{"compound": "AlZr3O", "space_group": "Cmcm", "method": "r2SCAN+rVV10", "elongation of the equilibrium shape": 1.07, "flatness of the equilibrium shape": 1.06, "share of the equilibrium shape on its main form of face [%]": 25, "mean surface energy of the equilibrium shape [J/m²]": 2.001, "formation energy of a 5 nm particle [eV per atom]": -1.175, "sphericity of the equilibrium shape": 0.95}
{"compound": "BiCoO5As", "space_group": "P-1", "method": "r2SCANh", "net magnetic moment [μB/atom]": 0.00}
{"compound": "Ru7Ta", "space_group": "P-6m2", "system": "H in an interstitial position", "method": "r2SCAN", "binding energy of one added H atom [eV]": 0.03, "volume that one added H atom takes up [Å³]": 2.0, "change of the cell's net moment with one H atom added [μB]": 0.00}
{"compound": "VNa2O3(1 0 -1) slab", "space_group": "C2/m", "method": "HSE06, as a correction to r2SCAN+rVV10", "ionisation energy by HSE06 [eV]": 4.67, "electron affinity by HSE06 at the most stable face [eV]": 1.71}